V3Hf3GeSi2 (P-62m, no. 189); PBEsol+DMFT; calculated electronic band gap 0.00 eV
CaF2 (P63/mmc, no. 194), at 4 GPa; PBEsol; calculated lowest direct band-gap energy E_dir 6.196 eV; vs experiment: CaF2 (fluorite, Fm-3m) at ambient pressure: smallest direct gap = 11.7 eV (single crystal, Γ15-Γ1 interband transition, above exciton peak, reflection spectra)
CoNi2Ag3Pt6 (Pm, no. 6); EAM (force field); lowest zone-center optical phonon frequency (negative if imaginary) 34.88 1/cm
C16H11IO (P1), at 1 GPa; r²SCAN+D3(BJ); conduction-band effective mass 2.52 m0
AuSbAs (P213), at 4 GPa; HSE06; average volume per atom 21.7 Å³ per atom
LiNbO3-type TiMnO3; optB86b-vdW+U; net magnetic moment μ 0.00 μB/atom
CaAu4Hg2 (I4/mmm, no. 139); r2SCAN; mass density 13.90 g/cm3; mean nearest-neighbour (NN) spacing 2.848 angstrom; a 7.259 angstrom; unit cell dimension c 5.572 angstrom; Hg-site bond length averaged over the 10 nearest neighbours 2.940 angstrom
Mg2Cd8S6TeSe3 (Pm), at 2 GPa; TASK; calculated lowest direct band-gap energy E_dir 2.282 eV
Pb2FeSbO6 (Fm-3m, no. 225); PBEsol (remark: not the ground state); average volume per atom 12.7 Å³ per atom
Mn3GaVSe8 (R3m, no. 160), +1% biaxial strain in the (0001) plane; LDA; net magnetic moment μ 0.40 μB/atom
CaMoSe4 (I41/a, no. 88); rMS-RPBEl; calculated lowest direct band-gap energy E_dir 0.396 eV
Ti6Ga2O (Fm-3m, no. 225); SevenNet-0 (machine-learned potential); bulk modulus B_0 140 GPa